{"compound": "Zr7SnO16", "space_group": "#1", "system": "V_O defect", "method": "the study of a defect in HSE06 (with r2SCAN's lattice and size correction)", "depth of the defect donor level from the conduction band edge (HSE06 hybrid functional) [eV]": 1.96, "depth of the deepest anion vacancy level from the nearest band edge (HSE06) [eV]": 1.96}
{"compound": "TmCoGa5", "space_group": "P4/mmm", "method": "r2SCAN meta-GGA", "V/N [Å3/atom]": 16.5}
{"compound": "norbergite-type Al3BO6", "method": "HSE06 hybrid DFT", "computed VBM–CBM gap [eV]": 7.57}
{"compound": "Lu2Co3O7", "space_group": "Pnnm", "method": "r2SCAN meta-GGA", "B_0 [GPa]": 165}